Computed values

Within GGA-PBEsol, Gd-doped wurtzite AlN with Gd on 33.3% of cation sites (stress-free, one quasi-random Al32Gd16N48 cell, lowest unconstrained path found for polarization reversal in 48 formula units) (remark: not checked against measurements) is found to have a switching barrier of 26.8 meV per formula unit.
planar-constrained hexagonal h-Al₀.₇₅Sc₀.₂₅N with 16.7% of the cations replaced by Ga (clamped to the wurtzite phase's (0001) plane at -2% biaxial strain, one quasi-random Al28Sc12Ga8N48 cell) was studied in r2SCAN+rVV10, where its volume per cation site equals 20.33 Å³, its c/a ratio equals 1.483 and its mean in-plane stress (positive if tensile) equals -40.9 GPa.